With DFT-PBEsol, we obtain for the band of the N-H stretch of weakly hydrogen-bonded NH bonded to three Ga (one mode per cell) at the reacting site before the step N-H* + HfCl4 → N-HfCl3* + HCl on GaN(10-10) passivated with one NH<sub>2</sub> group on every outermost Ga and one H atom on every outermost N (A<sub>cell</sub> = 1.0 nm²) a harmonic wavenumber of 3194 cm-1.
Calculations on a Zn atom (bonded to 5 O; 3.60 Å from the defect) at an O vacancy with one H 3.9 Å away (charge -1; as H on metal; the missing O was bonded to 2 Ga and 1 Zn; the metals nearest to the vacant site are Zn at 1.2 Å, Ga at 1.8 Å, Ga at 2.2 Å, Zn at 3.1 Å and Zn at 3.6 Å) in amorphous mixed oxide of indium, gallium and zinc in the atomic proportions 1:3:2 with DFT (r2SCAN) (remark: not checked against measurements; a learned potential made the glass; metals trap two of the electrons, and in HSE06 such forms are almost never as stable as charge +1; includes a lasting rearrangement of the glass; without the cell's charged background, about 0.2 eV higher per unit of positive charge; with the core hole its sign may differ) yield an initial-state Zn 1s binding-energy shift (relative to its element's mean in the defect-free film) of 0.35 eV and an initial-state Zn 1s binding-energy shift (relative to the same atom without the defect) of -0.02 eV.
With B3LYP-D4/C-PCM, we obtain for the first activated complex in the rupture of the Si–N bond of SiH(OH)<sub>2</sub>–NHSiH<sub>3</sub> (a cluster mimicking silicon nitride) by H<sub>2</sub>PO<sub>4</sub>⁻ in aqueous medium (3 further explicit waters, etchant at 1 mol/L, associative path; at this point: Si-O forms) a Si-N distance (bond to the leaving group) of 1.843 Å, a magnitude of the imaginary frequency of 136 cm-1, a Si-O distance (forming bond) of 2.355 Å and an angle between the forming bond and the bond to the leaving group of 74 degrees.
With hybrid DFT (HSE06), we obtain for Tc replacing Ti in rutile titanium(IV) oxide (μ<sub>tot</sub>(q = 0) = 3 μB, μ<sub>tot</sub>(q = -1) = 2 μB) (remark: depends on the cell's size; the host also self-traps holes; such barriers missed their lab check, and real ones can be far lower) a classical capture barrier from the configuration-coordinate curves (hole capture at charge -1) of 1.21 eV.
Calculations on La on Zr's site in HfZrO4 [Pc] (net spin 2 μB at charge +1 and 1 μB at charge 0) with hybrid DFT (HSE06) (remark: the same atoms are lower as another defect) yield a mass-weighted displacement ΔQ between the charge states (+1/0) of 2.97 amu^½ Å and a largest displacement of an atom between the charge states (+1/0) of 0.23 Å.
With ωB97M-V/SMD//B3LYP-D4 with no outer waters, we obtain for the aqueous conversion of [Co(C2H3O2)3(H2O)3]⁻ (octahedral, quartet, ligand bound by 3 carboxyl O) to [Co(C2H3O2)3(H2O)]⁻ (octahedral, quartet, ligand bound by 5 carboxyl O) (balanced by liquid water; ligand, in any protonation state: acetate) (remark: not checked against measurements) a standard Gibbs energy change at 25 °C of -13.4 kJ/mol.
With HSE06 on r2SCAN geometries, we obtain for an O atom (bonded to 3 Ga; 2.82 Å from the defect) at an O vacancy holding one H (charge -1; as H on metal; the missing O was bonded to 1 In and 2 Ga; nearest metals Ga at 1.3 Å, Ga at 2.0 Å, In at 2.2 Å, Ga at 3.5 Å and Ga at 3.6 Å) in amorphous In-Ga oxide (In:Ga = 1:5) (remark: such values missed their lab check; a learned potential made the glass; metals trap two of the electrons, and in HSE06 such forms are almost never as stable as charge +1) a quadrupole coupling C_Q of ¹⁷O of 7.22 MHz.
Calculations on a C atom (in a molecule with no bond to the surface; bonded to 2 H, N and C) of intact adsorbed BuNH2 on (0001)-oriented α-Al<sub>2</sub>O<sub>3</sub> with its surface hydroxylated to 15.3 bridging OH per nm² (0.73 nm⁻² coverage) with PBEsol ΔSCF on r2SCAN+rVV10 geometries yield a core-level C 1s binding energy (from the vacuum level of the adsorbate-free surface, calibrated to one measured line) of 290.37 eV.
With ωB97M(2) with measured sublimation enthalpies and rev-vdW-DF2's formation energy of the solid, we obtain for the reaction 21/2 [AlH(CH3)2]2(g) + 9/4 [CuCl]4(g) → Cu9Al4(s) + 8 Al(CH3)3(g) + 9 Al(CH3)2Cl(g) + 21/2 H2(g) (remark: the same calculation in ωB97M-V missed its lab check) a reaction enthalpy at 298 K of -4.99 eV.
With HSE06 on r2SCAN geometries, we obtain for a Zn atom (neighbours O at 1.96, 1.99, 2.04 and 2.07 Å; nearest metal Ga at 2.62 Å; 3.15 Å from the defect) at an O vacancy holding one H (charge 0; as H on metal; the missing O was bonded to 3 In; nearest metals In at 2.0 Å, In at 2.1 Å, Ga at 2.4 Å, In at 2.6 Å and Ga at 3.1 Å) in amorphous mixed oxide of indium, gallium and zinc in the atomic proportions 2:3:1 (remark: a learned potential made the glass; it may ionize in a larger cell; this form is never the stable one in HSE06) a net s spin on the atom (in its PAW sphere) of 0.015 electrons, a net p spin on the atom (in its PAW sphere) of 0.024 electrons and a net d spin on the atom (in its PAW sphere) of 0.026 electrons.
With DFT (r2SCAN), we obtain for platinum dialuminide [Fm-3m, cubic] (CaF2-type, uniaxial tensile stress along [111] superimposed on a fixed hydrostatic pressure of 8 GPa, other stresses relaxed, stress and strain measured from the pressurized state) a lowest phonon frequency (over a small supercell's wavevectors without the translations, negative if imaginary, at 7.5% tensile strain) of 1.33 THz.
Calculations on Ir in an interstitial position in monoclinic hafnium(IV) oxide [P2<sub>1</sub>/c, monoclinic] (charge 0, spin 1/2, about C1 symmetry, nucleus: O with 1 Ir at 2.07 Å and 3 Hf at 2.15 to 2.20 Å, 2.07 Å from the atom with the most spin) with PBEsol on HSE06 geometries (remark: this charge is never the stable one) yield an isotropic ¹⁷O hyperfine coupling a of -8.61 MHz, an axial ¹⁷O hyperfine coupling b (A∥ = a + 2b) of -1.60 MHz, a quadrupole coupling eQVzz/h of ¹⁷O of -4.89 MHz and a net spin on the atom (in its Voronoi cell) of 0.011 electrons.
With ωB97M-V//ωB97X-D3(BJ), we obtain for gaseous Cu(cyclo[CH2CH2CHCHCH2CHCHCH])(hfac) (hfac: hexafluoroacetylacetonate) a ground-state spin multiplicity of 2.
With hybrid DFT (HSE06), we obtain for an O vacancy with added NH near the interface of amorphous SiO2 on β-Ga2O3(-201) (1.0 Å into the β-Ga2O3 from interface 1) (remark: one site in one model; not checked against measurements) a binding energy (positive if bound) relative to a free NH radical (charge 0 before and after) of 5.60 eV, a binding energy (positive if bound) relative to a free NH radical (Fermi level at mid-gap of β-Ga2O3) of 4.88 eV and a binding energy (positive if bound) relative to a free NH radical (Fermi level at the CBM of β-Ga2O3) of 5.60 eV.
Calculations on the surface reaction AlClF* → AlF* + Cl* on aluminum-terminated D023-ZrAl<sub>3</sub>(110) with harmonic transition-state theory on r2SCAN+rVV10//rev-vdW-DF2 (remark: the same calculation in rev-vdW-DF2 missed its lab check on barriers) yield a log10 of the forward rate constant in s⁻¹ (200 °C) of 8.2, a log10 of the forward rate constant in s⁻¹ (300 °C) of 9.1, a log10 of the forward rate constant in s⁻¹ (400 °C) of 9.7 and a log10 of the backward rate constant in s⁻¹ (300 °C, per site at unit coverages) of 10.4.
Calculations on an O atom (bonded to H and S) of intact adsorbed MeSO3H on uncovered (0001) face of cobalt (1.19 nm⁻² coverage) with r2SCAN ΔSCF on r2SCAN+rVV10 geometries (remark: not checked against measurements; at best metastable, as a reacted form is lower) yield a core-level O 1s binding-energy shift (relative to O bonded to H and S in gaseous MeSO3H, after adding the adsorbate-free surface's work function) of -2.18 eV, an initial-state part of the O 1s shift (relative to O bonded to H and S in gaseous MeSO3H, after adding the adsorbate-free surface's work function) of 0.49 eV and a final-state (screening) part of the O 1s shift (relative to O bonded to H and S in gaseous MeSO3H, after adding the adsorbate-free surface's work function) of -2.67 eV.